* Sr2CuGe2Si (space group Fmmm, orthorhombic): r²SCAN ε′(633 nm) 12, Im(ε) at 633 nm 17
* SrLaY2S4 (space group P2/m, monoclinic): r²SCAN ε′(633 nm) -2.8, Im(ε) at 633 nm 2.2